DFT results

Calculations on TiGeSiO6 [No. 9] with hybrid DFT (HSE06) yield a calculated band gap E_g of 6.22 eV.

With DFT (r2SCAN), we obtain for MnFePt2 [P4/mmm] a V/N of 14.3 A^3/atom.

Calculations on MgNiSi2 [No. 63] with DFT-PBE yield a formation energy from the elements of -0.30 eV per atom.

Calculations on NiTcF6 [I4/m] with r2SCAN+U yield a calculated band gap E_g of 2.55 eV.

With hybrid DFT (HSE06), we obtain for Rb2K4O3 [No. 12] a formation energy from the elements of -0.93 eV per atom.

With DFT (r2SCAN), we obtain for NaBaIrH6 [No. 216] a net magnetic moment μ of 0.00 μB/atom.

Calculations on CsK [Fm-3m] with DFT-PBE yield a density ρ of 1.37 g/cm³, a formation energy with respect to competing phases of 108 meV/atom, a cohesive energy per atom of 0.69 eV per atom and a N(E_F) of 1.02 per eV per atom.

Calculations on LaNiAs [No. 109] with DFT (r2SCAN) yield a net magnetic moment μ of 0.00 μB/atom.

With DFT (r2SCAN), we obtain for Ta2CoC MAX phase a formation energy from the elements of -0.30 eV per atom.

Calculations on CaIr4Be2Zn2 [No. 139] with DFT (r2SCAN) yield a net magnetic moment μ of 0.00 μB/atom.

With r2SCAN+rVV10, we obtain for KNiP [No. 194] a net magnetic moment μ of 0.00 μB/atom.

Calculations on La10Co2Si5 [I422] with DFT (r2SCAN) yield a V/N of 27.4 A^3/atom.